* columbite cobalt niobate: r²SCAN+U elastic constant (C44) 73.4 GPa, elastic constant (C55) 88.8 GPa, elastic constant (C66) 67.7 GPa
* Y3Ni4Ga2 (space group C2/m): r2SCAN elastic constant (C46) 11.2 GPa
* Rb2P2S6 (space group Immm): r²SCAN+rVV10 elastic constant (C11) 45.8 GPa, elastic constant (C12) 4.2 GPa, elastic constant (C13) 4.8 GPa, elastic constant (C22) 19.1 GPa, elastic constant (C23) 10.8 GPa, elastic constant (C33) 31.8 GPa
* Sc4SbSe2 (space group Cmcm): r2SCAN elastic constant (C11) 129 GPa, elastic constant (C12) 60.8 GPa, elastic constant (C13) 56.6 GPa, elastic constant (C22) 108 GPa, elastic constant (C23) 68.5 GPa, elastic constant (C33) 123 GPa
* YCuTe2 (space group P3m1): r²SCAN+rVV10 elastic constant (C11) 100 GPa, elastic constant (C12) 39.1 GPa, elastic constant (C13) 35.0 GPa, elastic constant (C33) 96.4 GPa, elastic constant (C44) 23.6 GPa, elastic constant (C14) 8.4 GPa
* Ni2GeF8 (space group C2/m): r²SCAN+U elastic constant (C46) -1.9 GPa
* Nb2Pd2Pt (space group Immm): r2SCAN elastic constant (C44) 125 GPa, elastic constant (C55) 47.7 GPa, elastic constant (C66) 103 GPa
* Nb2MoCr (space group P4/mmm): r2SCAN elastic constant (C11) 337 GPa, elastic constant (C12) 104 GPa, elastic constant (C13) 96.5 GPa, elastic constant (C33) 312 GPa, elastic constant (C44) 38.0 GPa, elastic constant (C66) 49.6 GPa